{"formula": "InAl3P4", "sg": "R3m", "case": "+1.5% biaxial strain in the (10-10) plane", "xc": "HSE06", "calculated band gap [eV]": 1.76}
{"formula": "ZrCr2MoN4", "sg": "P3m1", "xc": "PBEsol", "remark": "not the ground state", "calculated band gap [eV]": 0.00}